Calculated properties

Task: estimate the HSE03 result for a HgMg2Se5Zn2(11-20) slab (space group R3m) (4.1 Å slab) (remark: doubtful: it includes the strain energy of another functional's geometry).
Answer: surface energy 0.3 J/m2

Task: estimate the HSE03 result for a NiPd3(100) slab (space group I4/mmm) (7.6 Å slab) (remark: doubtful: it includes the strain energy of another functional's geometry).
Answer: surface energy 1.2 J/m2

Q: What does HSE give for an AgPd8Te2(100) slab (space group C2/m) (13.8 Å slab) (remark: doubtful: it includes the strain energy of another functional's geometry)?
A: The surface energy is 0.6 J/m2.

Task: estimate the GGA-PBEsol result for a MnTiV2(010) slab (space group Immm) (12.4 Å slab).
Answer: surface energy 2.7 J/m2

Task: estimate the r²SCAN+SOC result for an Au3Bi3In4(11-20) slab (space group P3m1) (6.7 Å slab) (remark: doubtful: it includes the strain energy of another functional's geometry).
Answer: surface energy 0.4 J/m2

Q: What does r²SCAN give for a GeO8Sc4(100) slab (space group C2/m) (10.1 Å slab)?
A: The surface energy is 1.3 J/m2.

Q: What does PET-OMat-S (machine-learned potential) give for a PtRh2(100) slab (space group Pnma) (8.1 Å slab)?
A: The surface energy is 2.3 J/m2.

Task: estimate the r²SCAN result for a CuNi(001) slab (space group C2/m) (4.2 Å slab) (remark: doubtful: it includes the strain energy of another functional's geometry).
Answer: surface energy 2.0 J/m2

Task: estimate the r²SCAN result for a LaMgSn(100) slab (space group P4/nmm) (4.6 Å slab).
Answer: surface energy 0.9 J/m2

Q: What does SevenNet-l3i5 (machine-learned potential) give for a Co2MoSi3Ti3(010) slab (space group Amm2) (21.5 Å slab)?
A: The surface energy is 2.2 J/m2.

Task: estimate the LDA result for a MoNb2Zr(110) slab (space group P4/mmm) (4.6 Å slab) (remark: doubtful: it includes the strain energy of another functional's geometry).
Answer: surface energy 2.4 J/m2

Task: estimate the LDA result for the (100) surface of HgP2 (space group Pna21) (4.9 Å film) (remark: doubtful: it includes the strain energy of another functional's geometry).
Answer: surface energy 0.6 J/m2

Q: What does r²SCAN+D3(BJ) give for an AgC2Nb4Sn(11-20) slab (space group P-6m2) (7.9 Å slab)?
A: The surface energy is 2.5 J/m2.

Task: estimate the SCAN+rVV10 result for an aluminium diboride(10-11) slab (space group P6/mmm) (14.2 Å slab) (remark: doubtful: it includes the strain energy of another functional's geometry).
Answer: surface energy 1.7 J/m2

Q: What does HSE give for a Heusler Pd2ScSn(110) slab (space group Fm-3m) (11.5 Å slab) (remark: doubtful: it includes the strain energy of another functional's geometry)?
A: The surface energy is 1.2 J/m2.

Task: estimate the rev-vdW-DF2 result for an AuPSr(001) slab (space group P213) (13.1 Å slab) (remark: doubtful: it includes the strain energy of another functional's geometry).
Answer: surface energy 0.9 J/m2

Q: What does GGA-PBEsol give for the (010) surface of Ag3BrI2 (space group Imm2) (20.2 Å film)?
A: The surface energy is 0.1 J/m2.

Task: estimate the rMS-RPBEl result for a Rh2Ta3V3(10-10) slab (space group R32) (10.0 Å slab) (remark: doubtful: it includes the strain energy of another functional's geometry).
Answer: surface energy 2.9 J/m2

Q: What does HSE give for a GaInSb2(100) slab (space group Pmn21) (11.1 Å slab) (remark: doubtful: it includes the strain energy of another functional's geometry)?
A: The surface energy is 0.5 J/m2.

Task: estimate the r²SCAN result for a Mg3MoN3(001) slab (space group Cmcm) (4.4 Å slab).
Answer: surface energy 1.0 J/m2

Task: estimate the OFR2 result for an Ag3Au2In2(001) slab (space group C2/m) (13.1 Å slab) (remark: doubtful: it includes the strain energy of another functional's geometry).
Answer: surface energy 0.8 J/m2

Task: estimate the HSE result for an InPt2Ti2(100) slab (space group P4/mbm) (11.0 Å slab) (remark: doubtful: it includes the strain energy of another functional's geometry).
Answer: surface energy 2.1 J/m2

Q: What does HSE give for a CoY2Zn(110) slab (space group Fm-3m) (9.6 Å slab) (remark: doubtful: it includes the strain energy of another functional's geometry)?
A: The surface energy is 1.2 J/m2.

Q: What does EAM (force field) give for the (100) surface of W6Mo (space group I4/mmm) (4.7 Å film)?
A: The surface energy is 2.9 J/m2.

Task: estimate the GGA-PBEsol result for a FeTa5(110) slab (space group P4/mmm) (9.0 Å slab).
Answer: surface energy 2.7 J/m2

Task: estimate the r²SCAN+SOC result for a Rh3W2Zn(110) slab (space group P4/mmm) (5.9 Å slab) (remark: doubtful: it includes the strain energy of another functional's geometry).
Answer: surface energy 2.8 J/m2

Q: What does GGA-PBEsol give for a CdHgSSe(11-20) slab (space group P3m1) (8.5 Å slab)?
A: The surface energy is 0.2 J/m2.

Task: estimate the r²SCAN+D3(BJ) result for a Hf5In(10-10) slab (space group P-62m) (9.4 Å slab) (remark: doubtful: it includes the strain energy of another functional's geometry).
Answer: surface energy 2.5 J/m2

Q: What does r²SCAN+D3(BJ) give for the (100) surface of BaAgCuSb2 (space group P4/nmm) (7.1 Å film)?
A: The surface energy is 0.8 J/m2.

Task: estimate the PET-OMAD-S (machine-learned potential) result for a NTiZr(010) slab (space group Pmmn) (10.3 Å slab).
Answer: surface energy 1.7 J/m2

Q: What does HSE give for the (001) surface of Cu2In (space group Cmcm) (8.5 Å film) (remark: doubtful: it includes the strain energy of another functional's geometry)?
A: The surface energy is 0.9 J/m2.

Task: estimate the HSE result for an InSb2Zn2(11-20) slab (space group P-3m1) (4.3 Å slab) (remark: doubtful: it includes the strain energy of another functional's geometry).
Answer: surface energy 0.3 J/m2